When the (101) facet of protactinium tetrachloride (PaCl4) (I41/amd) (Cl-terminated, with Cl and 2 Cl beneath) is calculated with r²SCAN+rVV10, the outer atoms move out from slab middle (Cl) is 0.39 Å.
When the (331) facet of Ir2Zr (Fd-3m) (terminated by a half layer of Ir, with Zr beneath) is calculated with r2SCAN meta-GGA, the outer atoms move out from slab middle (Ir) is -0.31 Å.
When the (103) facet of distrontium rhodate (Sr2RhO4) (I41/acd) (terminated by SrO (out of Sr2RhO2), with O, SrRhO (out of Sr2RhO2), O, O, Sr2RhO2, O, O, Sr2RhO2 and O beneath) is calculated with r2SCAN meta-GGA, the outer atoms move out from slab middle (Sr) is -0.11 Å and the outer atoms move out from slab middle (O) is -0.17 Å.
We ran r2SCAN meta-GGA on the (110) facet of CdY2Ge2 (P4/mbm) (terminated by a half layer of Cd, with Y beneath) and found that its outer atoms move out from slab middle (Cd) is -0.05 Å.
When the (10-10) surface of InAlO3 (P63/mmc) (ending in AlO2 over In2O2) is calculated with r2SCAN meta-GGA, the outer atoms move out from slab middle (Al) is -0.33 Å and the outer atoms move out from slab middle (O) is 0.10 Å.
We ran r²SCAN+U on the (111) facet of WScO4 (Cmmm) (terminated by 2 O, with ScW beneath) and found that its outer atoms move out from slab middle (O) is -0.05 Å.
When the (0001) surface of NbP (P-6m2) (ending in half a plane of P over Nb) is calculated with r2SCAN meta-GGA, the outer atoms move out from slab middle (P) is -0.14 Å.
We ran r2SCAN meta-GGA on the (10-10) facet of SnCuY3S7 (P63) (S-terminated, with S and Y beneath) and found that its outer atoms move out from slab middle (S) is -0.20 Å.
When the (010) facet of Bi2Sr3O (Cmcm) (Sr-terminated, with Bi beneath) is calculated with r²SCAN+rVV10, the outer atoms move out from slab middle (Sr) is -0.18 Å.
We ran r²SCAN+rVV10 on the (100) facet of copper fluoroborate (Cu(BF4)2) (C2/m) (F-terminated, with B, F and 2 F beneath) and found that its outer atoms move out from slab middle (F) is 0.04 Å.
We ran r2SCAN meta-GGA on the (011) surface of MnP-type PdSi (Pnma) (ending in Si over Pd) and found that its outer atoms move out from slab middle (Si) is -0.17 Å.
We ran r2SCAN meta-GGA on the (100) facet of Ir2Si (Pnma) (Ir-terminated, with Ir beneath) and found that its outer atoms move out from slab middle (Ir) is -0.31 Å.
We ran r2SCAN meta-GGA on the (10-10) surface of LaScGa2Al2 (P-3m1) (ending in GaAl over LaSc) and found that its outer atoms move out from slab middle (Ga) is 0.00 Å and its outer atoms move out from slab middle (Al) is 0.09 Å.
When the (10-1) facet of Cu2La2P3 (C2/m) (CuP-terminated, with La beneath) is calculated with r2SCAN meta-GGA, the outer atoms move out from slab middle (Cu) is -0.33 Å and the outer atoms move out from slab middle (P) is -0.23 Å.
When the (011) facet of Ba6Ge5N2 (Pmmn) (terminated by a half layer of Ba, with Ge beneath) is calculated with r2SCAN meta-GGA, the outer atoms move out from slab middle (Ba) is -0.01 Å.
We ran r2SCAN meta-GGA on the (10-10) facet of SmLiGe (P-62m) (Sm-terminated, with Ge beneath) and found that its outer atoms move out from slab middle (Sm) is -0.12 Å.
When the (11-20) facet of hexagonal cobalt(II) sulfide (CoS-terminated, with CoS beneath) is calculated with r2SCAN meta-GGA, the outer atoms move out from slab middle (S) is 0.24 Å.
We ran r2SCAN meta-GGA on the (110) surface of BaGe (Cmcm) (ending in Ba over Ge) and found that its outer atoms move out from slab middle (Ba) is -0.04 Å.
We ran r²SCAN+rVV10 on the (001) surface of chalcopyrite MgSnAs2 (I-42d) (ending in half a plane of As over MgSn) and found that its outer atoms move out from slab middle (As) is 0.11 Å.
When the (001) surface of Sr5Bi2O2 (P4/mmm) (ending in half a plane of Bi over 2 Sr) is calculated with r²SCAN+rVV10, the outer atoms move out from slab middle (Bi) is -0.06 Å.
When the (130) facet of GaInBa2O5 (Imma) (terminated by a half layer of Ga, with O beneath) is calculated with r2SCAN meta-GGA, the outer atoms move out from slab middle (Ga) is -0.10 Å.
When the (101) facet of ordered Mg0.5Zn0.5Te (I-42d) (terminated by a half layer of Te, with Mg beneath) is calculated with r²SCAN+rVV10, the outer atoms move out from slab middle (Te) is 0.07 Å.
We ran r2SCAN meta-GGA on the (100) facet of Ba4MgC4N8F2 (P21/c) (N-terminated, with C beneath) and found that its outer atoms move out from slab middle (N) is -0.79 Å.
We ran r²SCAN+rVV10 on the (010) surface of montroydite (HgO) (Pnma) (ending in HgO over HgO) and found that its outer atoms move out from slab middle (Hg) is 0.00 Å and its outer atoms move out from slab middle (O) is -0.01 Å.
When the (110) facet of gadolinium monotelluride (GdTe) (Fm-3m) (terminated by a half layer of GdTe, with GdTe beneath) is calculated with r²SCAN+rVV10, the outer atoms move out from slab middle (Gd) is -0.53 Å and the outer atoms move out from slab middle (Te) is 0.03 Å.
We ran r²SCAN+rVV10 on the (100) facet of AlGaBaTe4 (P4/nbm) (terminated by 2 Te, with BaGaAl beneath) and found that its outer atoms move out from slab middle (Te) is 0.05 Å.
We ran r2SCAN meta-GGA on the (110) surface of CrIr3 (Pm-3m) (ending in half a plane of CrIr over 2 Ir) and found that its outer atoms move out from slab middle (Ir) is -0.16 Å and its outer atoms move out from slab middle (Cr) is -0.12 Å.
When the (001) facet of triclinic bismuth tantalate (O-terminated, with Bi, O, O, Ta and O beneath) is calculated with r2SCAN meta-GGA, the outer atoms move out from slab middle (O) is -0.13 Å.
We ran r2SCAN meta-GGA on the (001) facet of YLiSiO4 (P21/c) (terminated by a half layer of O, with O beneath) and found that its outer atoms move out from slab middle (O) is -0.19 Å.
When the (011) facet of cobalt monophosphide (CoP) (Pnma) (P-terminated, with Co beneath) is calculated with r2SCAN meta-GGA, the outer atoms move out from slab middle (P) is -0.07 Å.
We ran r2SCAN meta-GGA on the (001) surface of SrPd2Si2 (I4/mmm) (ending in half a plane of Sr over Si) and found that its outer atoms move out from slab middle (Sr) is -0.14 Å.
When the (102) facet of ZnPrSbO (P4/nmm) (ZnO-terminated, with Sb beneath) is calculated with r2SCAN meta-GGA, the outer atoms move out from slab middle (O) is -0.20 Å and the outer atoms move out from slab middle (Zn) is -0.37 Å.